Simulation summary

aq. H2O2 oxidation of GeH2(SiH3)-SiH3 (Ge-Si bond, SiGe cluster model), 1 extra explicit H2O, 1 M etchant, multistep oxidation; PBE0-D3(BJ)/SMD//B3LYP-D4 (remark: this method missed its lab check; the change with temperature is unreliable; ωB97M-V's barriers for Ge and SiGe are far above those from measured etch rates); log10 of the pseudo-first-order Eyring rate constant per bond in s⁻¹ at 80 °C and 1 mol/L etchant: -9.4
F⁻-induced Si–Si bond scission in the silicon model cluster Si(SiH3)F2–SiH3 in water, microsolvated by 6 extra waters, 1 mol/L etchant, associative route; ωB97M-V/C-PCM//B3LYP-D4 (remark: this method missed its lab check; the change with temperature is unreliable); log10 of the pseudo-first-order Eyring rate constant per bond in s⁻¹ at 80 °C and 1 mol/L etchant: 2.9
the aqueous oxidation of the Si-H bond of SiH2(SiH3)-H (a cluster model of silicon) by H2O2 with F⁻, 3 further explicit waters, etchant at 1 mol/L, its parts already together, multistep oxidation; ωB97M-V/C-PCM//B3LYP-D4 (remark: this method missed its lab check; the change with temperature is unreliable); decadic logarithm of the Eyring–Polanyi rate per bond in s⁻¹ at 80 °C with the pre-formed etchant complex at 1 mol dm⁻³: -6.9
Si-Si bond cleavage in SiH2(SiH3)-SiH3 (a cluster model of silicon) by HF2⁻ in aqueous solution, microsolvated by 6 extra waters, 1 mol/L etchant, associative route; PBE0-D3(BJ)/SMD//B3LYP-D4 (remark: this method missed its lab check; the change with temperature is unreliable; rough, as its top isn't a saddle); log10 of the pseudo-first-order Eyring rate constant per bond in s⁻¹ at 80 °C and 1 mol/L etchant: -5.9